First-principles data

- Te on S's site beside a vacancy of S across the layer in free-standing monolayer 2H-WS2: hybrid DFT (HSE06) (remark: a lower bound, as the guest's own compounds aren't counted; not checked against measurements) neutral-state formation energy at W-rich chemical potentials, with solid tellurium as the Te source 1.71 eV, neutral-state formation energy at S-rich chemical potentials, with solid tellurium as the Te source 4.45 eV
- C on N's site beside a vacancy of N in free-standing monolayer h-BN: r2SCAN+rVV10 (remark: a lower bound, as the guest's own compounds aren't counted; not checked against measurements) formation energy of the neutral defect under B-rich conditions, with C from graphite 4.83 eV, formation energy of the neutral defect under N-rich conditions, with C from graphite 10.21 eV
- 2C_S (adjacent sites, opposite S planes) in freestanding 1L 2H-MoS2: r2SCAN+rVV10 (remark: a lower bound, as the guest's own compounds aren't counted; not checked against measurements) formation energy of the neutral defect under Mo-rich conditions, with C from graphite 4.47 eV, formation energy of the neutral defect under S-rich conditions, with C from graphite 7.24 eV
- intralayer interstitial Cu in free-standing monolayer MoSe2 (2H phase): rev-vdW-DF2 (remark: the same atoms are lower as another defect; not checked against measurements) neutral defect formation energy referenced to fcc Cu 4.80 eV
- Te on S's site in free-standing monolayer MoSSe (Janus 2H): hybrid DFT (HSE06) (remark: not checked against measurements) neutral formation energy referenced to solid Te and α-S 0.88 eV
- substitutional C at an inner N site in a freestanding WSi2N4 monolayer: hybrid DFT (HSE06) (remark: depends on the cell's size; not checked against measurements) formation energy when neutral (from graphite and N2 gas) 3.02 eV
- Sn_W + H adatom pair in a suspended 2H-WSe2 monolayer: hybrid DFT (HSE06) (remark: the same atoms are lower as another defect; not checked against measurements) formation energy when neutral (from α-Sn, H2 gas and bcc W) 4.85 eV